[DFT (r2SCAN)] Nb₃CN₂ [P6̄m2], O dopant on a N site (O_{N}) (site 2 of 3), 1 in 16: substitution energy = -1.96 eV
[HISS] Al₂BaTe₄(101) [P4/nbm], 5.2 Å film: electron affinity χ = 2.75 eV
[hybrid DFT (HSE06)] HfZrGe2 [Pmc21], As substituting for Ge (next to 2 Ge, 4 Hf and 3 Zr), 1 in 16 (remark: doubtful: it includes the strain energy of another functional's geometry): substitution energy = -0.04 eV
[DFT-PBEsol] Ti2NbIn [Cmcm], (001) surface, 9.4 Å film: specific surface energy = 1.97 J m-2